Simulation summary

When the Si$_{\mathrm{N}}$-Ge$_{\mathrm{Si}}$ complex in β-silicon nitride (space group P6$_3$/m) (charge +2, Cs symmetry, atom: the defect's Si, with 4 N and 1 Si as neighbours) is calculated with DFT-r2SCAN, the Einstein frequency along the stiffest axis (all other atoms fixed) is 705 cm^-1, the Einstein wavenumber along the intermediate principal axis (all other atoms fixed) is 589 cm^-1 and the Einstein-oscillator wavenumber ν̃_E for one atom vibrating along its axis of smallest force constant in an otherwise rigid lattice is 469 cm^-1. When the point defect Al$_{\mathrm{i}}$ in α-aluminum oxide (μ$_{tot}$(q = +3) = 0 μB, μ$_{tot}$(q = +2) = 1 μB) is calculated with DFT-r2SCAN (remark: one charge is never the lowest (negative U)), the mass-weighted lattice relaxation ΔQ between the +3 and +2 charge states is 2.75 amu^½ Å and the largest atomic displacement between the +3 and +2 charge states is 0.29 angstrom. We ran RPBE on r2SCAN+rVV10 geometries on one Al atom on a free-standing octahedral (1T) SnS$_2$ monolayer missing one S atom from the upper face and a nearest S atom from the lower face (remark: the same calculation in r2SCAN+rVV10 missed its lab check; a lower state that displaces an atom of the sheet isn't counted) and found that its E$_{bind}$ at the most favourable binding site, free-atom reference, positive when bound is 2.84 eV. When gaseous GeCl3(hfac) (name: trichloro(hexafluoroacetylacetonato)germane) is calculated with ωB97M-V//ωB97X-D3(BJ), the contribution of carbon 2p atomic orbitals to the molecular orbital holding the excess electron in the relaxed anion is 66 %, the contribution of oxygen 2p atomic orbitals to the molecular orbital holding the excess electron in the relaxed anion is 24 %, the contribution of fluorine 2p atomic orbitals to the molecular orbital holding the excess electron in the relaxed anion is 5 % and the root-mean-square (RMS) radius of the orbital occupied by the extra electron in the geometry-optimized anion is 1.9 angstrom. When a C atom (in CO; bonded to O, and to O of the surface) of reacted dicobalt hexacarbonyl tert-butylacetylene (split into C10H10Co2O4 (on Ir), CO (on Ir and O) and CO2 (with O from the slab, with no bond to the surface)) on O-covered Ir(111) (0.25 ML, fcc sites, 2×2) (coverage = 0.98/nm2) is calculated with PBEsol ΔSCF on r2SCAN+rVV10 geometries (remark: not checked against measurements; other products may be lower), the core-level C 1s binding-energy shift (relative to C bonded to O and Co in gaseous CCTBA, a mean over 6 such atoms, after adding the adsorbate-free surface's work function) is 1.23 eV. When Al(CH$_3$)F$_2$* → AlF$_2$* + CH$_3$* on Pt(111) is calculated with rev-vdW-DF2, the Al-C bond length in the transition state (breaking bond) is 2.84 angstrom, the magnitude of the imaginary frequency at the transition state in the rigid-slab approximation is 53 cm^-1, the net Bader charge of the adsorbate at the transition state is 0.64 e and the ZPVE correction to the forward barrier height is -0.01 eV. We ran DFT-HSE06 on t-phase HfO$_2$ (P42/nmc) doped with 12.5% La (cation-site basis) and 6.25% F (anion-site basis) (fully relaxed Hf$_{28}$La$_4$O$_{60}$F$_4$ supercell, one special quasi-random structure) (remark: not checked against measurements; the tetragonal cell is distorted, and is tetragonal only on average) and found that its shortest cell edge in the pseudocubic setting is 5.183 angstrom, its intermediate pseudo-cubic cell parameter is 5.189 angstrom and its largest pseudocubic lattice parameter is 5.205 angstrom. When a neutral S atom on C's site in 4H-SiC(11$\bar{2}$0) with an adlayer of H (cell area 1.07 nm²) is calculated with r2SCAN+rVV10 (remark: includes a rearrangement of the surface), the mean length of the S atom's bonds to the host (in the fourth atomic layer) is 2.24 Å. We ran ωB97M-V/SMD//B3LYP-D4 on Ge–Si bond oxidation in Ge(OH)F$_2$-SiH$_3$ (SiGe cluster model) by aqueous H$_2$O$_2$ (stepwise oxidative pathway, 1 M etchant, 3 added explicit waters) (remark: this method missed its lab check) and found that its TS4 (2-fold H transfer) ΔE$_{el}$ vs. infinitely separated reactants is -89.2 kJ mol⁻¹, its electronic energy of the fourth intermediate relative to the separated reactants (with the bond broken and nothing in its place) is -117.5 kJ/mol and its ΔE$_{elec}$ of the product complex vs. separated reactants is -493.4 kJ mol⁻¹. We ran r2SCAN+rVV10 on a short-circuited Rh(001)/PbZr$_{0.5}$Ti$_{0.5}$O$_3$(001)/Rh(001) capacitor with a tetragonal P4mm film (16 cation planes thick, ending in (Zr,Ti)O2 below and PbO above, ordered alloy, fcc Rh strained to fit the film, single domain, polarized toward the top interface, planes counted from the interface that the polarization points away from) (remark: not checked against measurements; the electrode is strained by up to 6.0%) and found that its avg. cation Bader charge, cation plane no. 1 is 2.37 e, its avg. cation Bader charge, cation plane no. 2 is 1.41 e, its avg. cation Bader charge, cation plane no. 3 is 2.45 e, its avg. cation Bader charge, cation plane no. 4 is 1.40 e, its avg. cation Bader charge, cation plane no. 5 is 2.46 e and its avg. cation Bader charge, cation plane no. 6 is 1.40 e. When an In atom (bonded to 6 O; 3.78 Å from the defect) at interstitial H (charge +1; as a hydroxyl; nearest metals Ga at 2.5 Å, In at 2.6 Å, In at 2.9 Å, In at 3.0 Å and In at 3.1 Å) in amorphous indium-gallium oxide (3:1 In:Ga) is calculated with LAK on r2SCAN geometries (remark: such values missed their lab check, which had only other elements; a learned potential made the glass), the ¹¹⁵In quadrupolar coupling constant C_Q is 276 MHz. When vanadium replacing Si neighboring P replacing Si in 4H-silicon carbide (4H polytype, charge +1, spin 1/2, on the quasi-cubic site of Si and the quasi-cubic site of Si, about C1 symmetry, nucleus: V with 4 C at 1.95 to 2.00 Å, part of the defect and with the most spin) is calculated with DD-PBE0 on HSE06 geometries, the atomic spin population (Voronoi partitioning) is 0.980 electrons.